crystal & system & functional & result \\
\hline
second transition state in the aqueous cleavage of the Si-O bond of Si(CH3)3-OSiH3 (a cluster model of a low-k organosilicate) by OH⁻ & 3 further explicit waters, etchant at 1 mol/L, associative path; at this point: Si-O breaks & B3LYP-D4/C-PCM & Si–O_LG distance (LG: leaving group) 2.299 Å; imag. freq. (abs. value) 107 cm^-1 \\
first-formed intermediate in the aqueous reaction of H2SO4 with the SiO2 model cluster Si(OH)2F-OSiH3 that cleaves the silicon–oxygen bond & 3 further explicit waters, etchant at 1 mol/L, its parts already together, associative path; at this point: adduct & B3LYP-D4/C-PCM & Si–O_LG distance (LG: leaving group) 1.635 Å \\
intermediate in the aqueous cleavage of the Si-O bond of Si(OH)3-OSiH3 (a cluster model of SiO2) by water & 1 further explicit water, in pure water, associative path; at this point: adduct & B3LYP-D4/C-PCM & Si–O_LG distance (LG: leaving group) 1.728 Å \\
third transition state in the aqueous cleavage of the Si-O bond of Si(OH)2F-OSiH3 (a cluster model of SiO2) by water (helped by H2SO4) & 3 further explicit waters, etchant at 1 mol/L, its parts already together, associative path; at this point: H transfer & B3LYP-D4/C-PCM & Si–O_LG distance (LG: leaving group) 1.841 Å; imag. freq. (abs. value) 565 cm^-1 \\
first intermediate in the aqueous cleavage of the Si-O bond of Si(OH)3-OSiH3 (a cluster model of SiO2) by water & 4 further explicit waters, in pure water, associative path; at this point: adduct & B3LYP-D4/C-PCM & Si–O_LG distance (LG: leaving group) 1.765 Å \\
third intermediate in the aqueous cleavage of the Si-O bond of SiF3-OPO(OH)2 (a cluster model of phosphosilicate glass) by HF & 3 further explicit waters, etchant at 1 mol/L, associative path; at this point: adduct & B3LYP-D4/C-PCM & Si–O_LG distance (LG: leaving group) 2.011 Å \\
second transition state in the aqueous cleavage of the Si-O bond of Si((CH2)3NH2)(OH)2-OSiH3 (a cluster model of a low-k film or a silane's monolayer) by F⁻ & 3 further explicit waters, etchant at 1 mol/L, associative path; at this point: Si-O breaks & B3LYP-D4/C-PCM & Si–O_LG distance (LG: leaving group) 2.314 Å; imag. freq. (abs. value) 168 cm^-1 \\
second transition state in the aqueous cleavage of the Si-O bond of Si(OH)3-OH by H2F3⁻ & 3 further explicit waters, etchant at 1 mol/L, associative path; at this point: Si-O breaks & B3LYP-D4/C-PCM & Si–O_LG distance (LG: leaving group) 2.238 Å; imag. freq. (abs. value) 148 cm^-1 \\
third transition state in the aqueous cleavage of the Si-O bond of Si(OSiH3)2F-OSiH3 (a cluster model of SiO2) by HF with HCl & 3 further explicit waters, etchant at 1 mol/L, its parts already together, associative path; at this point: Si-O breaks & B3LYP-D4/C-PCM & Si–O_LG distance (LG: leaving group) 2.265 Å; imag. freq. (abs. value) 134 cm^-1 \\
first intermediate in the aqueous cleavage of the Si-O bond of SiF2-O in the ring SiF2O(SiH2O)3 (a cluster model of SiO2) by acid hydrolysis with H3O⁺ & 3 further explicit waters, etchant at 1 mol/L, associative path; at this point: adduct & B3LYP-D4/C-PCM & Si–O_LG distance (LG: leaving group) 1.664 Å \\
TS1 (Si(OH)3-OSiH3 + H2SO4, Si–O cleavage, SiO2 cluster model, aq.) & 3 further explicit waters, etchant at 1 mol/L, its parts already together, associative path; at this point: Si-O forms and 2 H transfers & B3LYP-D4/C-PCM & Si–O_LG distance (LG: leaving group) 1.796 Å; imag. freq. (abs. value) 460 cm^-1; Si···O distance for the bond being formed 1.934 Å; angle of the bond being formed to the leaving-group bond 176 deg \\
third transition state in the aqueous cleavage of the Si-O bond of Si(OH)3-OSiH3 (a cluster model of SiO2) by water (helped by NH4⁺) & 3 further explicit waters, etchant at 1 mol/L, associative path; at this point: Si-O breaks & B3LYP-D4/C-PCM & Si–O_LG distance (LG: leaving group) 2.190 Å; imag. freq. (abs. value) 121 cm^-1 \\
second transition state in the aqueous cleavage of the Si-O bond of Si(OSiH3)2(CH3)-OSiH3 (a cluster model of a low-k organosilicate) by H2O2 (keeping its O-O bond) & 3 further explicit waters, etchant at 1 mol/L, associative path; at this point: Si-O breaks and 2 H transfers & B3LYP-D4/C-PCM & Si–O_LG distance (LG: leaving group) 1.815 Å; imag. freq. (abs. value) 553 cm^-1 \\
the transition state of the gas-phase reaction Si(OCH3)3(CH2CH2CH3) + SiF(OH)(OSiH3)2 → Si(OCH3)2(CH2CH2CH3)(OSiF(OSiH3)2) + CH3OH & singlet path; second reactant: a molecular model of a silanol beside a fluoride; surface modeled: silica & ωB97X-D3(BJ) & r(Si–O) for the bond being broken 1.81 Å; breaking-bond Si-O MBO 0.80; r(H–O) for the bond being broken 1.27 Å; breaking-bond H-O MBO 0.35; incipient Si–O bond distance 1.97 Å; Mayer's bond order for the nascent silicon-oxygen bond 0.63 \\
second intermediate in the aqueous cleavage of the Si-O bond of Si(NH2)3-OSiH3 (a cluster model of silicon oxynitride) by HF2⁻ & 3 further explicit waters, etchant at 1 mol/L, associative path; at this point: adduct & B3LYP-D4/C-PCM & Si–O_LG distance (LG: leaving group) 1.773 Å; length of the new Si-F bond 1.767 Å; angle between the newly formed bond and the leaving-group bond 179 deg \\
the first transition state in the aqueous cleavage of the Si-O bond of Si(OSiH3)F2-OSiH3 (a cluster model of SiO2) by HF & 4 further explicit waters, etchant at 1 mol/L, associative path; at this point: Si-F forms & B3LYP-D4/C-PCM & Si–O_LG distance (LG: leaving group) 1.612 Å; imag. freq. (abs. value) 156 cm^-1; Si···F distance for the bond being formed 2.289 Å; angle of the bond being formed to the leaving-group bond 82 deg \\
intermediate in the aqueous cleavage of the Si-O bond of Si(OH)3-OTi(OH)3 (a cluster model of a silicate of Ti) by water & 3 further explicit waters, in pure water, associative path; at this point: adduct & B3LYP-D4/C-PCM & Si–O_LG distance (LG: leaving group) 1.783 Å \\
second intermediate in the aqueous cleavage of the Si-O bond of Si(OH)2-O in the ring Si(OH)2O(Si(OH)2O)2 (a cluster model of strained SiO2) by HF with H3O⁺ & 3 further explicit waters, etchant at 1 mol/L, its parts already together, associative path; at this point: adduct & B3LYP-D4/C-PCM & Si–O_LG distance (LG: leaving group) 2.048 Å; length of the new Si-F bond 1.668 Å; angle between the newly formed bond and the leaving-group bond 175 deg \\
second transition state in the aqueous cleavage of the Si-O bond of SiH(OH)2-OSiH3 (a cluster model of hydrogen silsesquioxane) by water & 3 further explicit waters, in pure water, associative path; at this point: Si-O breaks and H transfer & B3LYP-D4/C-PCM & Si–O_LG distance (LG: leaving group) 1.904 Å; imag. freq. (abs. value) 559 cm^-1 \\
the second transition state in the aqueous cleavage of the Si-O bond of Si(OH)3-OSiH3 (a cluster model of SiO2) by water & 1 further explicit water, in pure water, associative path; at this point: Si-O breaks and 2 H transfers & B3LYP-D4/C-PCM & Si–O_LG distance (LG: leaving group) 1.816 Å; imag. freq. (abs. value) 265 cm^-1 \\
first-formed intermediate in the aqueous reaction of HF with the SiO2 model cluster SiF3-OSi(OH)2F that cleaves the silicon–oxygen bond & 3 further explicit waters, etchant at 1 mol/L, associative path; at this point: adduct & B3LYP-D4/C-PCM & Si–O_LG distance (LG: leaving group) 1.651 Å \\
fourth transition state in the aqueous cleavage of the Si-O bond of SiF2-O in the ring SiF2O(SiH2O)3 (a cluster model of SiO2) by HF & 3 further explicit waters, etchant at 1 mol/L, associative path; at this point: Si-O breaks & B3LYP-D4/C-PCM & Si–O_LG distance (LG: leaving group) 3.087 Å; imag. freq. (abs. value) 53 cm^-1 \\
second intermediate in the aqueous cleavage of the Si-O bond of Si(NHSiH3)2(OH)-OSiH3 (a cluster model of silicon oxynitride) by HF & 3 further explicit waters, etchant at 1 mol/L, associative path; at this point: adduct & B3LYP-D4/C-PCM & Si–O_LG distance (LG: leaving group) 1.977 Å; length of the new Si-F bond 1.702 Å; angle between the newly formed bond and the leaving-group bond 177 deg \\
second transition state in the aqueous cleavage of the Si-O bond of Si(OH)3-OHf(OH)3 (a cluster model of a silicate of Hf) by HF & 3 further explicit waters, etchant at 1 mol/L, associative path; at this point: 2 H transfers & B3LYP-D4/C-PCM & Si–O_LG distance (LG: leaving group) 1.718 Å; imag. freq. (abs. value) 522 cm^-1 \\